Q: What does PBEsol ΔSCF on r²SCAN geometries give for Os on Mg's site in MgO [Fm-3m] (charge 0, atom: Mg with 6 O at 2.10 to 2.11 Å, 3.0 Å from the defect) (remark: such values missed their lab check, which had only other elements; the frozen core may make Mg's shifts 10 to 20% too large)?
A: The Mg 2p core-level shift relative to the perfect crystal is 0.02 eV.